Calculated properties

clean cobalt (0001) surface, tricarbonyl(trimethylenemethane)ruthenium adsorbed on a full inhibitor layer of butanal (bound by butanal → C4H7O* + ½ H2; 6.1 per nm²), cell footprint 1.47 nm² by optB88-vdW//r2SCAN+rVV10 (remark: not checked against measurements) => molecular adsorption energy (negative if bound) -0.50 eV
Si(100)-(2×1), with one OH and one H on each dimer, and every OH on the same side of the row, tricarbonyl(2,3-dimethylbutadiene)ruthenium adsorbed, 1.18 nm² cell by r2SCAN+rVV10 (remark: not checked against measurements) => molecular adsorption energy (negative if bound) -0.70 eV
pristine TiN(100), MoO2Cl2 adsorbed on a full inhibitor layer of 1,2-ethanedithiol (bound by ethanedithiol → C2H5S2* + ½ H2; 3.4 per nm²), cell footprint 1.78 nm² by rev-vdW-DF2//r2SCAN+rVV10 (remark: not checked against measurements; the inhibitors move aside, over an unknown barrier; the reference layer relaxed to a lower form) => molecular adsorption energy (negative if bound) -1.70 eV
bare Ru(0001), tetrakis(dimethylamido)hafnium adsorbed on a full inhibitor layer of 1-octanethiol (bound by OctSH → C8H17S* + ½ H2; 5.7 per nm²), less one molecule per cell,, 1.57 nm² cell by rev-vdW-DF2//r2SCAN+rVV10 (remark: not checked against measurements; the reference layer relaxed to a lower form) => molecular adsorption energy (negative if bound) -0.55 eV
OH-terminated amorphous HfO2 (6.7 OH nm⁻²), tris(cyclopentadienyl)lanthanum adsorbed on a full inhibitor layer of (dimethylamino)trimethylsilane (bound by SiMe3(NMe2) + H* → SiC3H9* + C2H7N; 2.5 per nm²), cell footprint 1.19 nm² by rev-vdW-DF2//r2SCAN+rVV10 (remark: not checked against measurements; one patch of a glass that a learned potential made) => molecular adsorption energy (negative if bound) -0.94 eV
amorphous WO3 with 4.1 OH per nm² (a model of tungsten's native oxide), carrying the product of Mo(PhEt)2 → Mo(PhEt)* + PhEt, H2 adsorbed, 1.46 nm² cell by r2SCAN+rVV10 (remark: not checked against measurements; one patch of a glass that a learned potential made; the precursor's own reaction is doubtful) => molecular adsorption energy (negative if bound) -0.11 eV
clean tungsten (110) surface, HfCl4 adsorbed on a full inhibitor layer of acetone (bound by acetone → C3H5O* + ½ H2; 4.7 per nm²), less one molecule per cell,, cell footprint 1.48 nm² by r2SCAN+rVV10 (remark: not checked against measurements) => molecular adsorption energy (negative if bound) -0.68 eV
OH-terminated amorphous SiO2 (4.1 OH nm⁻²), H2O adsorbed on a full inhibitor layer of (dimethylamino)dimethyl(octyl)silane (bound by SiMe2(nOct)(NMe2) + H* → SiC10H23* + C2H7N; 2.8 per nm²), cell footprint 1.45 nm² by r2SCAN+rVV10 (remark: this method missed its lab check on layers' densities and losses; one patch of a glass that a learned potential made; the reference surface relaxed to a lower form; the slab has a lower form) => molecular adsorption energy (negative if bound) -0.41 eV
amorphous MoO3 with 4.1 OH per nm² (a model of molybdenum's native oxide), carrying the product of O-H* + MoF6 → O-MoF5* + HF, H2 adsorbed, 1.46 nm² cell by r2SCAN+rVV10 (remark: not checked against measurements; one patch of a glass that a learned potential made; the precursor's own reaction is doubtful) => molecular adsorption energy (negative if bound) -0.08 eV
a-Si3N4 surface bearing 4.3 NH2 groups and 4.3 NH groups per nm², bis(ethylcyclopentadienyl)ruthenium adsorbed on a full inhibitor layer of phenol (bound by phenol → C6H5O* + H*; 1.7 per nm²), less one molecule per cell,, cell footprint 1.16 nm² by HSE06-D3(BJ)//r2SCAN+rVV10 (remark: not checked against measurements; one patch of a glass that a learned potential made; the slab has a lower form) => molecular adsorption energy (negative if bound) -1.36 eV
OH-terminated amorphous Al2O3 (7.2 OH nm⁻²), H2 adsorbed on a full inhibitor layer of 2,2,6,6-tetramethyl-3,5-heptanedione (enol) (bound by Hthd + OH* → C11H19O2* + H2O; 1.8 per nm²), cell footprint 1.11 nm² by r2SCAN+rVV10 (remark: this method missed its lab check on layers' densities and losses; one patch of a glass that a learned potential made; the slab has a lower form) => molecular adsorption energy (negative if bound) -0.11 eV
Ru(0001) surface covered by disordered RuO2 with 3.8 OH/nm² (Ru native-oxide model), HfCl4 adsorbed on a full inhibitor layer of butanethiol (bound by BuSH + OH* → C4H9S* + H2O; 3.8 per nm²), cell footprint 1.57 nm² by optB88-vdW//r2SCAN+rVV10 (remark: not checked against measurements; includes a rearrangement of the surface; its electronic state is in doubt; one patch of a glass that a learned potential made) => molecular adsorption energy (negative if bound) -1.30 eV
amorphous TiO2 slab with a surface OH density of 4.1 nm⁻² after a single ligand exchange between Mo(NMe2)4 and O-H* giving O-Mo(NMe2)3* and Me2NH, H2 adsorbed, cell footprint 1.46 nm² by HSE06-D3(BJ)//r2SCAN+rVV10 (remark: not checked against measurements; one patch of a glass that a learned potential made; the precursor's own reaction is doubtful) => molecular adsorption energy (negative if bound) -0.07 eV
clean molybdenum (110) surface, MoF6 adsorbed on a full inhibitor layer of butanethiol (bound by BuSH → C4H9S* + ½ H2; 5.9 per nm²), cell footprint 1.54 nm² by optB88-vdW//r2SCAN+rVV10 (remark: not checked against measurements; the adsorbed precursor is ionized, so this holds only at about one per cell) => molecular adsorption energy (negative if bound) -1.42 eV
bare Cu(111), bis(cyclopentadienyl)dimethylhafnium adsorbed on a full inhibitor layer of acetylacetone (enol) (bound by Hacac → C5H7O2* + ½ H2; 2.7 per nm²), 1.48 nm² cell by r2SCAN+rVV10 (remark: not checked against measurements) => molecular adsorption energy (negative if bound) -0.64 eV
Si0.5Ge0.5(100)-(2×1), with one H on each dimer atom, MoO2Cl2 adsorbed, 1.22 nm² cell by optB88-vdW//r2SCAN+rVV10 (remark: not checked against measurements; one random arrangement of the alloy) => molecular adsorption energy (negative if bound) -0.53 eV